Simulation summary

hexagonal gadolinium oxide was studied in DFT-PBE, where its largest spin moment on one atom equals 6.772 μB.
Within SevenNet-l3i5 (machine-learned potential), trigonal Ga2NP [P3m1] (-1.5% (0001) biaxial strain) is found to have an energy relative to the unstrained cell of 3.327 meV/atom and a mean in-plane stress, positive in tension of -2.130 GPa.
orthorhombic ordered PbS0.125Te0.875 [Pmmm] was studied in DFT-PBE (remark: doubtful: it includes the strain energy of another functional's geometry), where its formation energy equals -0.39 eV/atom.
cubic RuSi2 [Fm-3m] was studied in rSCAN, where its density of states within about 0.2 eV of the Fermi level equals 0.698 states/eV per atom and its mean Fermi velocity equals 5.978 10⁵ m/s.
BiSbS3 [Cm] was studied in PBE+D3(BJ), where its formation energy equals -0.38 eV/atom.
tetragonal LiAu2Sb2 [I4/mmm] was studied in PET-MAD-S 1.6 (machine-learned potential), where its volume equals 25.2 Å³/atom.
rhombohedral GdInN2 [R-3m] (+3% (0001) biaxial strain) was studied in DFT-PBE, where its strain normal to the (0001) plane equals -1.882 %.
Within rev-vdW-DF2, hexagonal ordered W0.5Mo0.5Te2 [P-6m2] (ε_biax = +3% in the (0001) plane, all other strains zero) is found to have a mean in-plane stress, positive in tension of 4.200 GPa.
Within rev-vdW-DF2, fluorite-type ScH2 [Fm-3m] is found to have a density of states within about 0.2 eV of the Fermi level of 0.243 states/eV per atom and a mean Fermi velocity of 5.444 10⁵ m/s.
monoclinic SrZrNi4P4 [C2/m] (-1% (100) biaxial strain) was studied in DFT-PBEsol, where its volume equals 13.5 Å³/atom.
2H-Si0.5Ge0.5 was studied in DFT (LDA), where its bulk modulus equals 86 GPa.
HfV2H4 [I41/a] (-1% biaxial strain in the (001) plane) was studied in PET-OMat-S (machine-learned potential), where its volume equals 8.1 Å³/atom.